Calculated properties

PBEsol predicts that CuAuAgIn (P4/mmm) (2 + 2 superlattice) has a density of 12.18 g/cm³, a mean distance to the nearest neighbour of 2.776 Å, a lattice constant a of 4.206 Å, a lattice constant c of 14.89 Å, a mean distance from Au to its 12 nearest neighbours of 2.938 Å and a mean distance from Cu to its 12 nearest neighbours of 2.793 Å.

PBEsol gives V2TaNbO8 (P-4m2) (1 + 1 superlattice) a magnetic moment of 0.32 μB per atom.

LDA gives tetragonal MgZnCd2O4 (P4/mmm) (superlattice period 1 + 1) a density of states within about 0.4 eV of the Fermi level of 0.031 states/eV per atom.

HSE03 predicts that monoclinic GeSnO4 (P2_1/m) has a calculated band gap of 2.89 eV.